Task: estimate the PET-OMat-S (machine-learned potential) result for Cd₃Zn₃S₅Te (P3m1, #156).
Answer: elastic constant C44 14.67 GPa, Poisson's ratio (Hill average) 0.345, longitudinal speed of sound in a polycrystal 4.105 km/s, transverse speed of sound in a polycrystal 1.998 km/s and elastic Debye temperature 230.1 K

Task: estimate the r2SCAN result for MnFePd6 (Fm-3m).
Answer: elastic constant C44 91.83 GPa, largest spin moment on one atom 4.159 μB, Poisson's ratio (Hill average) 0.333, longitudinal speed of sound in a polycrystal 4.968 km/s, transverse speed of sound in a polycrystal 2.485 km/s and elastic Debye temperature 339.7 K

Task: estimate the PBEsol result for LuYO3 (P3m1).
Answer: elastic constant C44 91.65 GPa, Poisson's ratio (Hill average) 0.358, longitudinal speed of sound in a polycrystal 5.271 km/s, transverse speed of sound in a polycrystal 2.482 km/s and elastic Debye temperature 356.3 K

Task: estimate the SevenNet-l3i5+D3(BJ) (machine-learned potential) result for Y₃AlO₆ (R3, #146).
Answer: elastic constant C44 69.43 GPa, Poisson's ratio (Hill average) 0.304, longitudinal speed of sound in a polycrystal 6.767 km/s, transverse speed of sound in a polycrystal 3.589 km/s and elastic Debye temperature 511.5 K

Q: What does Stillinger-Weber (force field) give for Cd₄Hg₂S₃Se₃ (P3m1, #156)?
A: The elastic constant C44 is 27.64 GPa, the Poisson's ratio (Hill average) is 0.276, the longitudinal speed of sound in a polycrystal is 3.983 km/s, the transverse speed of sound in a polycrystal is 2.215 km/s and the elastic Debye temperature is 246.8 K.

Q: What does PBE give for face-centered cubic elemental rhodium?
A: The elastic constant C44 is 181.2 GPa.
Experimentally, it has a C44 of 184 GPa (single crystal).

Q: What does CHGNet 0.3.0 (machine-learned potential) give for hexagonal diamond (carbon)?
A: The elastic constant C44 is 161.1 GPa, the Poisson's ratio (Hill average) is 0.252, the Vickers hardness (empirical estimate) is 30.66 GPa, the longitudinal speed of sound in a polycrystal is 13.26 km/s, the transverse speed of sound in a polycrystal is 7.636 km/s and the elastic Debye temperature is 1411 K.
Experiment gives C (diamond, Fd-3m) a Poisson's ratio of 0.07 (298 K), a Vickers hardness of 10000 kgf/mm², a longitudinal speed of sound of 18200 m/s, or 18.2 km/s (natural diamond), a transverse speed of sound of 12.8 km/s and a Debye temperature of 2200 K (approximate).

Q: What does LDA give for In₃PAs₂ (I4̄m2, #119)?
A: The elastic constant C44 is 39.39 GPa, the Poisson's ratio (Hill average) is 0.298, the Vickers hardness (empirical estimate) is 4.458 GPa, the longitudinal speed of sound in a polycrystal is 4.332 km/s, the transverse speed of sound in a polycrystal is 2.323 km/s and the elastic Debye temperature is 258.8 K.

Task: estimate the MACE-MPA-0 (machine-learned potential) result for BaRu₂Bi₂ (I4/mmm, #139).
Answer: elastic constant C44 33.73 GPa, Poisson's ratio (Hill average) 0.290, longitudinal speed of sound in a polycrystal 3.237 km/s, transverse speed of sound in a polycrystal 1.759 km/s and elastic Debye temperature 198.5 K

Q: What does MACE-MPA-0 (machine-learned potential) give for CrTi5ZrN7 (I4mm)?
A: The elastic constant C44 is 92.82 GPa, the Poisson's ratio (Hill average) is 0.271, the longitudinal speed of sound in a polycrystal is 8.289 km/s, the transverse speed of sound in a polycrystal is 4.648 km/s and the elastic Debye temperature is 715.5 K.

Q: What does MACE-MPA-0+D3(BJ) (machine-learned potential) give for TiSiO₄ (titanium orthosilicate) (I4₁md, #109)?
A: The elastic constant C44 is 163.5 GPa, the Poisson's ratio (Hill average) is 0.266, the longitudinal speed of sound in a polycrystal is 10.29 km/s, the transverse speed of sound in a polycrystal is 5.814 km/s and the elastic Debye temperature is 920.4 K.

Task: estimate the MEAM (force field) result for Ti7V (P-6m2).
Answer: elastic constant C44 42.32 GPa, Poisson's ratio (Hill average) 0.334, longitudinal speed of sound in a polycrystal 6.011 km/s, transverse speed of sound in a polycrystal 3.002 km/s and elastic Debye temperature 389.4 K

Q: What does PBE give for ordered Ga₀.₅Al₀.₅P₀.₅Sb₀.₅ (P3m1, #156)?
A: The elastic constant C44 is 28.29 GPa.

Task: estimate the PET-MAD-S 1.6 (machine-learned potential) result for Ti5W3C4 (R3m).
Answer: elastic constant C44 24.31 GPa

Task: estimate the MACE-MPA-0+D3(BJ) (machine-learned potential) result for BiSb₃SeTe₅ (R3m, #160).
Answer: elastic constant C44 25.38 GPa

Q: What does SevenNet-l3i5 (machine-learned potential) give for ordered Sn₀.₅Ge₀.₄Si₀.₁ (R3m, #160)?
A: The elastic constant C44 is 14.91 GPa.

Task: estimate the Stillinger-Weber (force field) result for Zn4TeSe2S (P-42m).
Answer: elastic constant C44 40.62 GPa, Poisson's ratio (Hill average) 0.309, longitudinal speed of sound in a polycrystal 4.849 km/s, transverse speed of sound in a polycrystal 2.550 km/s and elastic Debye temperature 296.1 K

Task: estimate the PBEsol result for CsCl-type TiRu.
Answer: elastic constant C44 94.56 GPa, Poisson's ratio (Hill average) 0.286, longitudinal speed of sound in a polycrystal 6.686 km/s, transverse speed of sound in a polycrystal 3.657 km/s and elastic Debye temperature 502.1 K

Q: What does rigid-ion Morse (force field) give for MgSiO₃ (magnesium metasilicate) (R32, #155)?
A: The elastic constant C44 is 46.17 GPa.

Q: What does PBE give for AuIn₂ (Fm3̄m, #225)?
A: The elastic constant C44 is 17.56 GPa, the Poisson's ratio (Hill average) is 0.365, the longitudinal speed of sound in a polycrystal is 2.896 km/s, the transverse speed of sound in a polycrystal is 1.336 km/s and the elastic Debye temperature is 152.9 K.
When it is measured, the Debye temperature is 187 K.

Task: estimate the SevenNet-0+D3(BJ) (machine-learned potential) result for CdI₂ (cadmium diiodide) (R3̄m, #166).
Answer: elastic constant C44 4.75 GPa and Poisson's ratio (Hill average) 0.322
Experiment gives CdI2 (CdI2 type, P-3m1) a Poisson's ratio of 0.305 (298 K, Hill average from single-crystal constants, Brillouin scattering).

Task: estimate the GFN1-xTB (tight binding) result for Al5P2As3 (R3m).
Answer: elastic constant C44 27.45 GPa, Poisson's ratio (Hill average) 0.297, Vickers hardness (empirical estimate) 4.829 GPa, longitudinal speed of sound in a polycrystal 5.834 km/s, transverse speed of sound in a polycrystal 3.133 km/s and elastic Debye temperature 374.6 K

Task: estimate the MACE-MPA-0+D3(BJ) (machine-learned potential) result for ordered In₀.₅Ga₀.₅AlSe₃ (R3, #146).
Answer: elastic constant C44 19.69 GPa, Poisson's ratio (Hill average) 0.347, longitudinal speed of sound in a polycrystal 4.408 km/s, transverse speed of sound in a polycrystal 2.131 km/s and elastic Debye temperature 256.1 K

Q: What does MACE-MPA-0 (machine-learned potential) give for YAgOTe (P3m1) (remark: doubtful: it relaxed to a cell whose proportions differ from the given one's by over 8%)?
A: The elastic constant C44 is 8.37 GPa, the Poisson's ratio (Hill average) is 0.415, the longitudinal speed of sound in a polycrystal is 3.402 km/s, the transverse speed of sound in a polycrystal is 1.299 km/s and the elastic Debye temperature is 153.2 K.